Computed values

individual Pd atom on the (111) surface of Ir by GGA-PBEsol (remark: the same calculation in r2SCAN+rVV10 missed its lab check on metal adatoms) -> E$_{ads}$ (vs. isolated atom, negative = bound) -3.969 eV
single Ta adatom on 3% biaxially tensile-strained Cu(110) by GGA-PBEsol (remark: the same calculation in r2SCAN+rVV10 missed its lab check on metal adatoms; the adatom is metastable, as it's lower once it enters or rearranges the surface) -> E$_{ads}$ (vs. isolated atom, negative = bound) -5.991 eV
a single Pt adatom on Ru(0001) under 3% of biaxial compression by r2SCAN+rVV10 (remark: this method missed its lab check on metal adatoms) -> E$_{ads}$ (vs. isolated atom, negative = bound) -5.444 eV
a single Ir adatom on Au(111) under 3% of biaxial tension by RPBE (remark: the same calculation in r2SCAN+rVV10 missed its lab check on metal adatoms; the adatom is metastable, as it's lower once it enters or rearranges the surface; functionals disagree on its spin) -> E$_{ads}$ (vs. isolated atom, negative = bound) -3.381 eV